{"compound": "MgMoO4", "space_group": "C2/c, No. 15", "method": "MACE-MPA-0 (machine-learned potential)", "remark": "doubtful: it includes the strain energy of another functional's geometry", "ΔE relative to Cmcm [meV per atom]": 47.56}
{"compound": "MgSeO4", "space_group": "I-4, No. 82", "method": "r2SCAN+D3(BJ)", "ΔE relative to Cmcm [meV per atom]": 104.2}
{"compound": "wolframite-type InVO4", "space_group": "P2/c", "method": "DFT-r2SCAN", "ΔE relative to Cmcm [meV per atom]": 56.73}
{"compound": "CoB", "space_group": "Pnma, No. 62", "method": "RPA@r2SCAN", "ΔE relative to Cmcm [meV per atom]": -14.11}
{"compound": "NbSi", "space_group": "Fm-3m, No. 225", "method": "r2SCAN+rVV10", "remark": "doubtful: it includes the strain energy of another functional's geometry", "ΔE relative to Cmcm [meV per atom]": 372.3}
{"compound": "ZrSi2", "space_group": "Cmmm", "method": "DFT (LDA)", "remark": "doubtful: it includes the strain energy of another functional's geometry", "ΔE relative to Cmcm [meV per atom]": 103.8}
{"compound": "ZrSi", "space_group": "F-43m, No. 216", "method": "DFT-HSE06", "remark": "doubtful: it includes the strain energy of another functional's geometry", "ΔE relative to Cmcm [meV per atom]": 1431}
{"compound": "akimotoite (MgSiO3)", "method": "SCAN+rVV10", "ΔE relative to Cmcm [meV per atom]": -132.7}
{"compound": "HfSi", "space_group": "F-43m, No. 216", "method": "DFT-r2SCAN", "ΔE relative to Cmcm [meV per atom]": 1317}
{"compound": "cristobalite-type AlPO4", "space_group": "I-4, No. 82", "method": "PET-MAD-S 1.6 (machine-learned potential)", "ΔE relative to Cmcm [meV per atom]": -46.64}
{"compound": "VB", "space_group": "I41/amd, No. 141", "method": "DFT (LDA)", "remark": "doubtful: it includes the strain energy of another functional's geometry", "ΔE relative to Cmcm [meV per atom]": 9.63}